the reaction SiI3OCH3* → SiI2OCH3* + I* on Si-terminated ZrSi2(021) (axes c < a < b)
functional: r2SCAN+rVV10//rev-vdW-DF2
remark: the same calculation in rev-vdW-DF2 missed its lab check
activation barrier from the adsorbed reactant: 0.15 eV
energy of the transition state relative to the gas-phase reactant: -0.66 eV